DFT results

Q: What does RPBE//rev-vdW-DF2 give for *CNH$_{2}$ → *CNH + *H on CoSi$_{2}$(111) (Si-terminated) (remark: not checked against measurements)?
A: The reaction energy relative to isolated adsorbed species, without coadsorbate interactions is 0.11 eV.

Task: estimate the RPBE//rev-vdW-DF2 result for CH$_{2}$C(C)CH(ads) → CH$_{2}$CCH(ads) + C(ads) on Ru(10$\bar{1}$1) (remark: not checked against measurements).
Answer: reaction energy relative to isolated adsorbed species, without coadsorbate interactions -0.66 eV